hexagonal SnLu₂C (No. 194) by r2SCAN, from the optical spectrum → free-carrier plasma frequency ωp 4.68 eV
rhombohedral Cu₂BaLi₂Si₂ (No. 166), wavelength: 633, thickness: 10 by r2SCAN, from the optical spectrum → free-carrier plasma frequency ωp 4.93 eV
cubic Th₄SbTe₃ (No. 221) by r2SCAN, from the optical spectrum → free-carrier plasma frequency ωp 4.88 eV
trigonal ZnPt₂Ge₂ (No. 164) by r2SCAN, from the optical spectrum → free-carrier plasma frequency ωp 5.44 eV
Na2SnBi (P4/mmm) by r2SCAN+rVV10, from the optical spectrum → free-carrier plasma frequency ωp 6.68 eV
rhombohedral ZrNaSe₂ (No. 166) by r2SCAN+rVV10, from the optical spectrum → free-carrier plasma frequency ωp 3.73 eV
tetragonal Al₄Ca (No. 139) by r2SCAN, from the optical spectrum → free-carrier plasma frequency ωp 4.62 eV
SrSn3Sb4 (Pm-3m), wavelength: 633, thickness: 10 by PBE, from the optical spectrum → free-carrier plasma frequency ωp 4.84 eV
tetragonal Ni₂ZrP₂ (No. 139) by r2SCAN, from the optical spectrum → free-carrier plasma frequency ωp 3.97 eV
PuB6 (Pm-3m) by r2SCAN, from the optical spectrum → free-carrier plasma frequency ωp 1.38 eV
hexagonal GaSrGe (No. 187) by r2SCAN, from the optical spectrum → free-carrier plasma frequency ωp 4.47 eV
orthorhombic NiSb₂ (No. 58) by r2SCAN, from the optical spectrum → free-carrier plasma frequency ωp 4.90 eV
orthorhombic YBH (No. 63) by r2SCAN+rVV10, from the optical spectrum → free-carrier plasma frequency ωp 4.50 eV
orthorhombic NiNbP (No. 62) by r2SCAN, from the optical spectrum → free-carrier plasma frequency ωp 2.29 eV
tetragonal Rh₂CaNa₅Ge₂ (No. 99) by r2SCAN, from the optical spectrum → free-carrier plasma frequency ωp 3.44 eV
hexagonal Tl₃Sr (No. 194) by r2SCAN, from the optical spectrum → free-carrier plasma frequency ωp 5.01 eV